DFT results

1. gas-phase protolysis Ir(EtCp)(chd) + HI → Ir(chd)I + EtCpH, EtCpH: 1-ethylcyclopentadiene, chd: 1,3-cyclohexadiene: transition-state theory with Eckart tunneling on ωB97M-V//ωB97X-D3(BJ) (remark: this method missed its lab check on rates) log10 of the reaction probability per collision (100 °C, high-pressure limit) -16.1, log10 of the reaction probability per collision (200 °C, high-pressure limit) -13.7, log10 of the reaction probability per collision (300 °C, high-pressure limit) -12.1, log10 of the reaction probability per collision (400 °C, high-pressure limit) -11.0
2. gaseous N2F2, name: difluorodiazene: B2GP-PLYP-D3(BJ)//ωB97X-D3(BJ) (remark: not checked against measurements) adiabatic electron affinity (the anion is in loosely held pieces) 3.33 eV, anion vertical detachment energy (the anion is in loosely held pieces) 4.25 eV
3. CH2CHN(CH2)CH2/NiSi2(111) (Si-terminated): rev-vdW-DF2 (remark: this method missed its lab check) formation energy (against CH4(g), NH3(g) and H2(g)) 3.54 eV
4. zinc telluride (F-43m, cubic), four-layer ABAB-stacked (hexagonal) inclusion on (111), upper and lower faces combined: r²SCAN (remark: not checked against measurements) fault energy 46.1 mJ/m², fault energy before relaxation 47.6 mJ/m²